First-principles data

LDA gives LiCd3 in Pm-3m a B0 of 59 GPa.
r2SCAN gives TiTa3B8 in P6/mmm a B0 of 301 GPa.
r2SCAN predicts that V3SiC in Cmcm has a B0 of 230 GPa.
r2SCAN gives Fe2SnS4 in P-42m a B0 of 46 GPa.